crystal & functional & remark & result \\
\hline
Y0.5La0.5ScO3/Ag0.5Na0.5NbO3 on a (001) Ag0.5Na0.5NbO3 substrate & a dielectric-dependent hybrid + SOC & this method failed a lab check: barrier for electrons & E$_c$(Ag0.5Na0.5NbO3) - E$_c$(Y0.5La0.5ScO3) -3.272 eV \\
GaSb$_{0.3125}$As$_{0.6875}$/Ga$_{0.6875}$Al$_{0.3125}$As on a (110) In$_{0.625}$Al$_{0.375}$P substrate & HSE06 + SOC & - & E$_c$(Ga0.6875Al0.3125As) - E$_c$(GaSb0.3125As0.6875) 0.055 eV; E$_v$(GaSb0.3125As0.6875) - E$_v$(Ga0.6875Al0.3125As) 0.540 eV; calculated band gap of GaSb0.3125As0.6875 0.891 eV; calculated band gap of Ga0.6875Al0.3125As 1.486 eV \\
KTa0.75Nb0.25O3/Ba0.5Sr0.5Zr0.25Ti0.75O3 on Ba0.5Sr0.5Zr0.25Ti0.75O3(001) & a dielectric-dependent hybrid + SOC & this method failed a lab check: barrier for electrons & E$_c$(Ba$_{0.5}$Sr$_{0.5}$Zr$_{0.25}$Ti$_{0.75}$O$_3$) - E$_c$(KTa$_{0.75}$Nb$_{0.25}$O$_3$) 0.282 eV \\
Hg$_{0.25}$Zn$_{0.75}$S$_{0.1875}$Se$_{0.8125}$/ZnTe$_{0.125}$S$_{0.875}$ on a (110) GaAs substrate & HSE06 + SOC & - & E$_c$(ZnTe0.125S0.875) - E$_c$(Hg0.25Zn0.75S0.1875Se0.8125) 0.442 eV; E$_v$(Hg0.25Zn0.75S0.1875Se0.8125) - E$_v$(ZnTe0.125S0.875) 0.182 eV; calculated band gap of Hg$_{0.25}$Zn$_{0.75}$S$_{0.1875}$Se$_{0.8125}$ 1.591 eV; calculated band gap of ZnTe0.125S0.875 2.215 eV \\
Mg$_{0.875}$Hg$_{0.125}$S/Hg$_{0.3125}$Zn$_{0.1875}$Cd$_{0.5}$S on a (001) GaAs substrate & HSE06 + SOC & - & E$_c$(Hg0.3125Zn0.1875Cd0.5S) - E$_c$(Mg0.875Hg0.125S) -1.041 eV; E$_v$(Mg0.875Hg0.125S) - E$_v$(Hg0.3125Zn0.1875Cd0.5S) -0.763 eV; calculated band gap of Mg0.875Hg0.125S 3.415 eV; calculated band gap of Hg$_{0.3125}$Zn$_{0.1875}$Cd$_{0.5}$S 1.611 eV \\
Ga$_{0.5625}$Al$_{0.4375}$Sb/Ga$_{0.9375}$Al$_{0.0625}$Sb on a (001) InAs substrate & HSE06 + SOC & - & E$_c$(Ga0.9375Al0.0625Sb) - E$_c$(Ga0.5625Al0.4375Sb) -0.299 eV; E$_v$(Ga0.5625Al0.4375Sb) - E$_v$(Ga0.9375Al0.0625Sb) -0.163 eV; calculated band gap of Ga0.5625Al0.4375Sb 1.113 eV; calculated band gap of Ga0.9375Al0.0625Sb 0.652 eV \\
Ga$_{0.375}$Al$_{0.625}$N/In$_{0.0625}$Al$_{0.375}$Ga$_{0.5625}$N on a (0001) GaN substrate & HSE06 + SOC & - & E$_c$(In0.0625Al0.375Ga0.5625N) - E$_c$(Ga0.375Al0.625N) -0.488 eV; calculated band gap of Ga0.375Al0.625N 4.310 eV; calculated band gap of In$_{0.0625}$Al$_{0.375}$Ga$_{0.5625}$N 3.664 eV \\
In0.25Al0.0625Ga0.6875N/GaN on GaN(10−10) & HSE06 + SOC & - & E$_c$(GaN) - E$_c$(In$_{0.25}$Al$_{0.0625}$Ga$_{0.6875}$N) 0.515 eV; calculated band gap of In$_{0.25}$Al$_{0.0625}$Ga$_{0.6875}$N 2.466 eV; calculated band gap of GaN 3.222 eV \\
In0.375Al0.625P/GaP on GaP(001) & HSE06 + SOC & - & E$_c$(GaP) - E$_c$(In$_{0.375}$Al$_{0.625}$P) 0.462 eV; E$_v$(In$_{0.375}$Al$_{0.625}$P) - E$_v$(GaP) -0.189 eV; calculated band gap of In$_{0.375}$Al$_{0.625}$P 1.945 eV; calculated band gap of GaP 2.218 eV \\
Al$_{0.4375}$In$_{0.5625}$As/InP$_{0.8125}$As$_{0.1875}$ on a (001) InP substrate & HSE06 + SOC & - & E$_c$(InP0.8125As0.1875) - E$_c$(Al0.4375In0.5625As) -0.237 eV; E$_v$(Al0.4375In0.5625As) - E$_v$(InP0.8125As0.1875) 0.110 eV; calculated band gap of Al0.4375In0.5625As 1.293 eV; calculated band gap of InP0.8125As0.1875 1.166 eV \\
Mg$_{0.0625}$Zn$_{0.9375}$Se/Ge on a (110) GaAs substrate & HSE06 + SOC & this method failed a lab check: barrier for electrons & E$_c$(Ge) - E$_c$(Mg0.0625Zn0.9375Se) -0.049 eV \\
Ga$_{0.8125}$Al$_{0.1875}$Sb/AlSb on a (001) GaSb substrate & HSE06 + SOC & - & E$_c$(AlSb) - E$_c$(Ga0.8125Al0.1875Sb) 0.290 eV; E$_v$(Ga0.8125Al0.1875Sb) - E$_v$(AlSb) 0.366 eV; calculated band gap of Ga0.8125Al0.1875Sb 0.800 eV; calculated band gap of AlSb 1.456 eV \\
β-Ga$_2$O$_3$/β-AlGa$_{0.5}$In$_{0.5}$O$_3$ on a ($\bar{2}$01) β-Ga$_2$O$_3$ substrate & a dielectric-dependent hybrid + SOC & - & E$_c$(β-AlGa0.5In0.5O3) - E$_c$(β-Ga2O3) 0.294 eV; calculated band gap of β-Ga$_2$O$_3$ 5.050 eV; calculated band gap of β-AlGa0.5In0.5O3 5.128 eV \\
Si$_{0.9375}$Ge$_{0.03125}$Sn$_{0.03125}$/Si$_{0.71875}$Ge$_{0.15625}$Sn$_{0.125}$ on a (001) Si$_{0.5}$Ge$_{0.5}$ substrate & HSE06 + SOC & - & E$_c$(Si$_{0.71875}$Ge$_{0.15625}$Sn$_{0.125}$) - E$_c$(Si$_{0.9375}$Ge$_{0.03125}$Sn$_{0.03125}$) 0.233 eV; E$_v$(Si$_{0.9375}$Ge$_{0.03125}$Sn$_{0.03125}$) - E$_v$(Si$_{0.71875}$Ge$_{0.15625}$Sn$_{0.125}$) -0.295 eV; calculated band gap of Si$_{0.9375}$Ge$_{0.03125}$Sn$_{0.03125}$ 0.833 eV; calculated band gap of Si$_{0.71875}$Ge$_{0.15625}$Sn$_{0.125}$ 0.770 eV \\
K0.5Na0.5Nb0.5Sb0.5O3/SrHfO3 on La0.5Y0.5ScO3(001) & a dielectric-dependent hybrid + SOC & this method failed a lab check: barrier for electrons & E$_c$(SrHfO$_3$) - E$_c$(K$_{0.5}$Na$_{0.5}$Nb$_{0.5}$Sb$_{0.5}$O$_3$) 1.744 eV \\
AlP$_{0.9375}$As$_{0.0625}$/GaAs on a (110) GaAs substrate & HSE06 + SOC & - & E$_c$(GaAs) - E$_c$(AlP0.9375As0.0625) 0.171 eV; E$_v$(AlP0.9375As0.0625) - E$_v$(GaAs) -0.884 eV; calculated band gap of AlP0.9375As0.0625 2.017 eV; calculated band gap of GaAs 1.304 eV \\